First-principles data

r2SCAN+rVV10 gives a surface Mo atom (bonded to 10 Mo, and to O and C of the adsorbate; level with the adsorbate-free surface's top heavy atom; one of 2 alike) beside intact adsorbed RuCpEt(CO)2 on bare (110)-oriented molybdenum surface (surface concentration Γ = 0.89 nm⁻²) a shortest bond length Mo-Mo of 2.62 Å, a longest bond length Mo-Mo of 3.18 Å, a bond length Mo-O (to the adsorbate) of 2.18 Å and a bond length Mo-C (to the adsorbate) of 2.23 Å.